| compound | symmetry | theory | result |
|---|---|---|---|
| Ti₄Co₄Ge₇ | I4/mmm | DFT-r2SCAN | mean Bader charge (Ti) 1.31 e; mean Bader charge (Co) -0.31 e; mean Bader charge (Ge) -0.57 e |
| KCu₂Cl₄ | Fddd | r2SCAN+U+rVV10 | mean Bader basin volume (K) 19.8 Å³; mean Bader basin volume (Cu) 14.6 Å³; mean Bader basin volume (Cl) 29.2 Å³ |